Simulation summary

1. Al3 Co1 Ni2 Zr3 (space group P-62m, no. 189): DFT (r2SCAN) N(E) within ~0.2 eV of EF 0.637 states/eV per atom
2. Ge1 Zr2 (space group I4/mmm, no. 139): r²SCAN+rVV10 N(E) within ~0.2 eV of EF 0.560 states/eV per atom
3. TiCo5Al4 (space group P4/mmm), (101) surface, 11.2 Å film: DFT (PBEsol) N(E) within ~0.2 eV of EF 0.647 states/eV per atom, spin polarization near the Fermi level -3.61 %, highest spin magnetic moment among all atomic sites 1.264 Bohr magnetons
4. Sc6Zr2Ag, (10-10) film, about 15 Å thick (on the ordered crystal's own axes), with Hf for the outermost Sc: HSEsol N(E) within ~0.2 eV of EF 1.084 states/eV per atom